Computed values

## the reaction Ir(CH2CHCHCH2)(Cp)* → Ir(cyclo[CCHCHCHCH])(CH2CHCHCH2)* + H* on Ir(111) precovered with 1.9 (Cp) per nm², 1.61 nm² cell
harmonic transition-state theory on r²SCAN+rVV10//rev-vdW-DF2 results
remark: the same calculation in rev-vdW-DF2 missed its lab check on clean surfaces' barriers; the layer has a lower arrangement that the search missed; any barrier to entering the layer is left out; may be too fast, as any rise to the separated fragments isn't counted
log10 of the reactive sticking coefficient at 300 °C, neglecting site blocking by the layer: 0.0

## elementary step N2H4* → NH2NH* + H* on CO-covered Mo(110) with 12.5 preadsorbed CO per nm², A = 1.12 nm²
harmonic transition-state theory on rev-vdW-DF2 results
remark: this method missed its lab check on clean surfaces' barriers; any barrier to entering the layer is left out
log10 of the reactive sticking coefficient at 300 °C, neglecting site blocking by the layer: -1.3

## bond scission CH3CH(CH3)OH(a) → CH3CH(CH3)O(a) + H(a) on Ru(0001) with an ethylbenzene adlayer of 1.3 molecules/nm², 1.59 nm² cell, PhEt: ethylbenzene
harmonic transition-state theory on optB88-vdW//rev-vdW-DF2 results
remark: the same calculation in rev-vdW-DF2 missed its lab check on clean surfaces' barriers; any barrier to entering the layer is left out; may be too fast, as any rise to the separated fragments isn't counted
log10 of the reactive sticking coefficient at 300 °C, neglecting site blocking by the layer: -0.3

## reaction N2H4* → 2 NH2* on Rh(111) precovered with 1.9 (MeCp) per nm², A = 1.57 nm²
harmonic transition-state theory on RPBE//rev-vdW-DF2 results
remark: any barrier to entering the layer is left out
log10 of the reactive sticking coefficient at 300 °C, neglecting site blocking by the layer: -6.5

## elementary step SiH2I2* → SiH2I* + I* on the Si termination of tetragonal WSi2(112) at 6.4 nm⁻² Br precoverage, A = 1.24 nm²
harmonic transition-state theory on rev-vdW-DF2 results
remark: this method missed its lab check on clean surfaces' barriers; the layer has a lower arrangement that the search missed; the surface itself rearranges; the layer rearranges into a higher form than its reference, and a lower one may exist
log10 of the reactive sticking coefficient at 300 °C, neglecting site blocking by the layer: -17.5